First-principles data

Calculations on LaCu2Ga5 (Immm, #71) with r²SCAN yield a 450 nm reflectance of 64 %, a 550 nm reflectance of 67 %, a 633 nm reflectance of 66 % and a 650 nm reflectance of 66 %.

Calculations on Sc3Rh2Ag (P4/mmm, #123) with r²SCAN yield a 450 nm reflectance of 30 %, a 550 nm reflectance of 40 %, a 633 nm reflectance of 54 % and a 650 nm reflectance of 56 %.

Calculations on TiRhAs (P-62m) with r²SCAN yield a 450 nm reflectance of 49 %, a 550 nm reflectance of 51 %, a 633 nm reflectance of 49 % and a 650 nm reflectance of 48 %.

With r²SCAN+U, we obtain for CuRhO3 (Cmmm, #65) a 450 nm reflectance of 27 %, a 550 nm reflectance of 30 %, a 633 nm reflectance of 28 % and a 650 nm reflectance of 28 %.

Calculations on La3Ni2Sn7 (Cmmm, #65) with r²SCAN yield a 450 nm reflectance of 54 %, a 550 nm reflectance of 52 %, a 633 nm reflectance of 55 % and a 650 nm reflectance of 56 %.

With r²SCAN, we obtain for RuZn3 (I4/mmm) a 450 nm reflectance of 41 %, a 550 nm reflectance of 46 %, a 633 nm reflectance of 48 % and a 650 nm reflectance of 49 %.

Calculations on La2Th (I4/mmm, #139) with r²SCAN yield a 450 nm reflectance of 75 %, a 550 nm reflectance of 73 %, a 633 nm reflectance of 73 % and a 650 nm reflectance of 74 %.

Calculations on LaZnGe (P-6m2, #187) with r²SCAN yield a 450 nm reflectance of 43 %, a 550 nm reflectance of 39 %, a 633 nm reflectance of 40 % and a 650 nm reflectance of 43 %.

Calculations on Y3RuRh2 (Cmmm) with r²SCAN yield a 450 nm reflectance of 37 %, a 550 nm reflectance of 44 %, a 633 nm reflectance of 51 % and a 650 nm reflectance of 53 %.

Calculations on TiPdPtCu (F-43m, #216) with r²SCAN yield a 450 nm reflectance of 59 %, a 550 nm reflectance of 49 %, a 633 nm reflectance of 53 % and a 650 nm reflectance of 52 %.

Calculations on CrRu4Ga3 (I4/mmm, #139) with r²SCAN yield a 450 nm reflectance of 51 %, a 550 nm reflectance of 50 %, a 633 nm reflectance of 51 % and a 650 nm reflectance of 51 %.

Calculations on NbFeNiRh (Pmmm) with r²SCAN yield a 450 nm reflectance of 66 %, a 550 nm reflectance of 64 %, a 633 nm reflectance of 66 % and a 650 nm reflectance of 65 %.

Calculations on ZrPd4Zn3 (R-3m, #166) with r²SCAN yield a 450 nm reflectance of 47 %, a 550 nm reflectance of 48 %, a 633 nm reflectance of 48 % and a 650 nm reflectance of 49 %.

Calculations on Ti3TaC (C2/m, #12) with r²SCAN yield a 450 nm reflectance of 47 %, a 550 nm reflectance of 50 %, a 633 nm reflectance of 52 % and a 650 nm reflectance of 52 %.

Calculations on BaYAu2 (P4/mmm, #123) with r²SCAN yield a 450 nm reflectance of 41 %, a 550 nm reflectance of 33 %, a 633 nm reflectance of 42 % and a 650 nm reflectance of 46 %.

Calculations on CaMg9Pd3 (C2/m, #12) with r²SCAN yield a 450 nm reflectance of 63 %, a 550 nm reflectance of 78 %, a 633 nm reflectance of 82 % and a 650 nm reflectance of 82 %.